N12 run on CsCl-type RhIn (Pm-3m), Cu substituting for In, 1 in 16 finished: electronic density of states near the Fermi level (within about 0.4 eV) = 0.430 states/eV per atom
BEEF-vdW run on WV3Zr2 (R-3m), neutral Zr-on-vanadium antisite, 24 atoms per supercell finished: electronic density of states near the Fermi level (within about 0.4 eV) = 1.368 states/eV per atom